1. ordered MgTe0.8Se0.2 [P3m1, no. 156], Ag atom occupying a Mg lattice site (Ag_Mg): r²SCAN+rVV10, against HSE06's band edges defect acceptor level above the valence band edge 0.91 eV, deepest defect level measured from the nearest band edge 0.91 eV
2. zinc beryllium selenide ZnBe2Se3 [Cc, no. 9], Sb atom occupying a Se lattice site (Sb_Se): r²SCAN, against HSE06's band edges defect acceptor level above the valence band edge 1.42 eV, deepest defect level measured from the nearest band edge 1.42 eV
3. orthorhombic aluminium molybdate, Cd atom occupying an Al lattice site (Cd_Al): r²SCAN, against HSE06's band edges defect acceptor level above the valence band edge 1.06 eV, deepest defect level measured from the nearest band edge 1.06 eV
4. calcium bismuth oxide Ca4Bi2O [I4/mmm, no. 139], Ag atom occupying a Ca lattice site (Ag_Ca): a hydrogen-like model (on r²SCAN+rVV10's band mass) (remark: a hydrogen-like estimate) defect acceptor level above the valence band edge 0.01 eV, deepest defect level measured from the nearest band edge 0.01 eV